Computed values

the reaction Ru(Me-amd)2(CO)2* → Ru(Me-amd)2(CO)* + CO* on Ru(0001) precovered with 3.8 NH per nm², 1.59 nm² cell, Me-amd: N,N'-dimethylacetamidinate | harmonic transition-state theory on optB88-vdW//rev-vdW-DF2 (remark: the same calculation in rev-vdW-DF2 missed its lab check on clean surfaces' barriers; may be too fast, as any rise to the separated fragments isn't counted) | log₁₀ of the forward rate constant k_f (s⁻¹) at 200 °C 9.9 | log₁₀ of the forward rate constant k_f (s⁻¹) at 300 °C 10.5 | log₁₀ of the forward rate constant k_f (s⁻¹) at 400 °C 10.9 | log₁₀ of the reaction probability per gas-surface collision at 300 °C, without blocking by the layer 0.0
CH3CH(CH2)CH3 elimination step Al(CH3CH(CH2)CH3)(Cp)* ⟶ Al(Cp)* + CH3CH(CH2)CH3* on an Al3Ti(110) slab with Al termination | harmonic transition-state theory on optB88-vdW//rev-vdW-DF2 (remark: the same calculation in rev-vdW-DF2 missed its lab check on barriers; no saddle, as the path falls straight to the products) | log₁₀ of the forward rate constant k_f (s⁻¹) at 200 °C 10.3 | log₁₀ of the forward rate constant k_f (s⁻¹) at 300 °C 10.7 | log₁₀ of the forward rate constant k_f (s⁻¹) at 400 °C 11.0 | log₁₀(k_−1/s⁻¹), reverse step, per site with θ = 1 for each reacting adsorbate, T = 300 °C 10.4
HCOOH* → CHOH* + O* on Mo(321) precovered with 3.6 N(CH3)2/nm², in-plane cell area 1.11 nm² | harmonic transition-state theory on RPBE//rev-vdW-DF2 | log₁₀ of the forward rate constant k_f (s⁻¹) at 200 °C 9.2 | log₁₀ of the forward rate constant k_f (s⁻¹) at 300 °C 9.9 | log₁₀ of the forward rate constant k_f (s⁻¹) at 400 °C 10.4
the reaction Zr(CH3NCH2)(N(CH3)2)2(Cp)* → Zr(N(CH3)2)2(Cp)* + CH3NCH2* on Al-terminated D023-ZrAl3(110) | harmonic transition-state theory on r2SCAN+rVV10//rev-vdW-DF2 (remark: the same calculation in rev-vdW-DF2 missed its lab check on barriers) | log₁₀ of the forward rate constant k_f (s⁻¹) at 200 °C 5.5 | log₁₀ of the forward rate constant k_f (s⁻¹) at 300 °C 6.7 | log₁₀ of the forward rate constant k_f (s⁻¹) at 400 °C 7.5 | log₁₀(k_−1/s⁻¹), reverse step, per site with θ = 1 for each reacting adsorbate, T = 300 °C 2.3
surface reaction Si3H8* → SiH3SiH2* + SiH3* over Si-terminated tetragonal MoSi2(112) pre-covered by 6.5 Br atoms per square nanometre, in-plane cell area 1.24 nm² | harmonic transition-state theory on RPBE//rev-vdW-DF2 (remark: the surface itself rearranges; the layer has a lower arrangement that the search missed; the barrier may be too high, as the path starts above the reactants' lowest state; the layer rearranges into a higher form than its reference, and a lower one may exist; the reactant is unbound in this method, so this means little) | log₁₀ of the forward rate constant k_f (s⁻¹) at 200 °C -21.0 | log₁₀ of the forward rate constant k_f (s⁻¹) at 300 °C -15.4 | log₁₀ of the forward rate constant k_f (s⁻¹) at 400 °C -11.5
Rh(100): cyclo[CH2CHCHCHCHCHCHCH]* → cyclo[CCHCH2CHCHCHCHCH]* + H* | harmonic transition-state theory on RPBE//rev-vdW-DF2 | log₁₀ of the forward rate constant k_f (s⁻¹) at 200 °C 5.8 | log₁₀ of the forward rate constant k_f (s⁻¹) at 300 °C 7.1 | log₁₀ of the forward rate constant k_f (s⁻¹) at 400 °C 8.0 | log₁₀(k_−1/s⁻¹), reverse step, per site with θ = 1 for each reacting adsorbate, T = 300 °C 8.9
the reaction Ni(CO)4* → Ni(CO)3* + CO* on Al/Ni-terminated NiAl(110) precovered with 4.3 CO per nm², 0.94 nm² cell | harmonic transition-state theory on optB88-vdW//rev-vdW-DF2 (remark: the same calculation in rev-vdW-DF2 missed its lab check on clean surfaces' barriers; an adsorbed state may be short-lived; it may split as it lands; may be too fast, as any rise to the separated fragments isn't counted) | log₁₀ of the forward rate constant k_f (s⁻¹) at 200 °C 12.3 | log₁₀ of the forward rate constant k_f (s⁻¹) at 300 °C 12.3 | log₁₀ of the forward rate constant k_f (s⁻¹) at 400 °C 12.3
F elimination from adsorbed PtF6 to adsorbed PtF5 on Si-terminated PtSi(011) (lattice axes b < a < c) carrying 17.7 Pt/nm², in-plane cell area 1.58 nm² | harmonic transition-state theory on optB88-vdW//rev-vdW-DF2 (remark: the same calculation in rev-vdW-DF2 missed its lab check on clean surfaces' barriers; may be too fast, as any rise to the separated fragments isn't counted) | log₁₀ of the forward rate constant k_f (s⁻¹) at 200 °C 4.1 | log₁₀ of the forward rate constant k_f (s⁻¹) at 300 °C 5.6 | log₁₀ of the forward rate constant k_f (s⁻¹) at 400 °C 6.6 | reactive sticking coefficient at 300 °C (log10) 0.0
the reaction AlH* → Al* + H* on Al/Cu-terminated θ-CuAl2(101) | harmonic transition-state theory on r2SCAN+rVV10//rev-vdW-DF2 (remark: the same calculation in rev-vdW-DF2 missed its lab check on barriers) | log₁₀ of the forward rate constant k_f (s⁻¹) at 200 °C 9.6 | log₁₀ of the forward rate constant k_f (s⁻¹) at 300 °C 10.1 | log₁₀ of the forward rate constant k_f (s⁻¹) at 400 °C 10.5 | log₁₀(k_−1/s⁻¹), reverse step, per site with θ = 1 for each reacting adsorbate, T = 300 °C 6.8
reaction AlCpCl2* → AlCl2* + (Cp)* on Al-terminated Ni2Al3(10-11) | harmonic transition-state theory on r2SCAN+rVV10//rev-vdW-DF2 (remark: the same calculation in rev-vdW-DF2 missed its lab check on barriers) | log₁₀ of the forward rate constant k_f (s⁻¹) at 200 °C 7.4 | log₁₀ of the forward rate constant k_f (s⁻¹) at 300 °C 8.0 | log₁₀ of the forward rate constant k_f (s⁻¹) at 400 °C 8.4 | log₁₀(k_−1/s⁻¹), reverse step, per site with θ = 1 for each reacting adsorbate, T = 300 °C 7.5 | reactive sticking coefficient at 300 °C (log10) 0.0
dissociation of adsorbed Si3H8 into adsorbed SiH3SiHSiH3 and H on the I-covered, Si-terminated Mo3Si(110) surface (5.9 I nm⁻²), in-plane cell area 1.35 nm² | harmonic transition-state theory on RPBE//rev-vdW-DF2 (remark: it may split as it lands; the layer rearranges into a higher form than its reference, and a lower one may exist; the reactant is unbound in this method, so this means little) | log₁₀ of the forward rate constant k_f (s⁻¹) at 200 °C -12.1 | log₁₀ of the forward rate constant k_f (s⁻¹) at 300 °C -8.3 | log₁₀ of the forward rate constant k_f (s⁻¹) at 400 °C -5.6
the reaction N(CH3)2* → CH3NCH2* + H* on Si-terminated NbSi2(10-12) precovered with 5.9 C per nm², 1.53 nm² cell | harmonic transition-state theory on RPBE//rev-vdW-DF2 (remark: the surface itself rearranges; the layer rearranges into a lower form than its reference; the layer has a lower arrangement that the search missed; counts from the reactant's rearranged layer; the top may be too high, as its layer is in a higher form than the reactant's; the search may have missed a lower arrangement of the layer; the layer is metastable; a lower path, on which other bonds change too, may exist; the barrier may be too low, as DFT didn't follow the whole path) | log₁₀ of the forward rate constant k_f (s⁻¹) at 200 °C -2.5 | log₁₀ of the forward rate constant k_f (s⁻¹) at 300 °C 0.0 | log₁₀ of the forward rate constant k_f (s⁻¹) at 400 °C 1.8
reaction Ru(dmbd)(CO)2* → Ru(CO)2* + dmbd* on Al/Ru-terminated RuAl(110), dmbd: 2,3-dimethylbutadiene | harmonic transition-state theory on r2SCAN+rVV10//rev-vdW-DF2 (remark: the same calculation in rev-vdW-DF2 missed its lab check on barriers; the saddle is mainly another motion than the bond's breaking; the slab's lower magnetic state isn't used) | log₁₀ of the forward rate constant k_f (s⁻¹) at 200 °C 0.4 | log₁₀ of the forward rate constant k_f (s⁻¹) at 300 °C 2.4 | log₁₀ of the forward rate constant k_f (s⁻¹) at 400 °C 3.8 | log₁₀(k_−1/s⁻¹), reverse step, per site with θ = 1 for each reacting adsorbate, T = 300 °C 1.9
elementary step Co(CH3N(CH2)CH2CH2N(CH3)CH3)(ads) → Co(ads) + CH3N(CH2)CH2CH2N(CH3)CH3(ads) on the mixed Co/Si-terminated CoSi2(110) surface | harmonic transition-state theory on rev-vdW-DF2 (remark: this method missed its lab check on barriers; an earlier saddle may be higher) | log₁₀ of the forward rate constant k_f (s⁻¹) at 200 °C 7.8 | log₁₀ of the forward rate constant k_f (s⁻¹) at 300 °C 8.7 | log₁₀ of the forward rate constant k_f (s⁻¹) at 400 °C 9.3 | log₁₀(k_−1/s⁻¹), reverse step, per site with θ = 1 for each reacting adsorbate, T = 300 °C 4.1
elementary step HfH(NH)Cl* → HfHCl* + NH* on HfN(100) with mixed Hf/N termination | harmonic transition-state theory on RPBE//rev-vdW-DF2 | log₁₀ of the forward rate constant k_f (s⁻¹) at 200 °C -11.8 | log₁₀ of the forward rate constant k_f (s⁻¹) at 300 °C -7.4 | log₁₀ of the forward rate constant k_f (s⁻¹) at 400 °C -4.4 | log₁₀(k_−1/s⁻¹), reverse step, per site with θ = 1 for each reacting adsorbate, T = 300 °C 6.5
reaction Ir(CH2CHCHCH2)(Cp)* → Ir(CH2CHCCH2)(Cp)* + H* on Ir(211) precovered with 7.7 NH per nm², in-plane cell area 1.82 nm² | harmonic transition-state theory on RPBE//rev-vdW-DF2 (remark: the barrier may be too high, as the path starts above the reactants' lowest state; may be too fast, as any rise to the separated fragments isn't counted; the reactant is unbound in this method, so this means little) | log₁₀ of the forward rate constant k_f (s⁻¹) at 200 °C 2.5 | log₁₀ of the forward rate constant k_f (s⁻¹) at 300 °C 4.3 | log₁₀ of the forward rate constant k_f (s⁻¹) at 400 °C 5.6